DFT results

Compound; Space group; Functional; Remark; Highest optical phonon frequency at Γ [1/cm]
ordered GeS0.4Se0.2Te0.4; R-3m, no. 166; PET-MAD-S 1.6 (machine-learned potential); without LO-TO splitting; 229
Al2SrP2; P6_3/mmc, no. 194; PBEsol+D3; without LO-TO splitting; 442
OsCaF6; R-3m, no. 166; DFT-PBEsol; without LO-TO splitting; 645
CuIrN4; Cmmm, no. 65; DFT-PBEsol; without LO-TO splitting; 784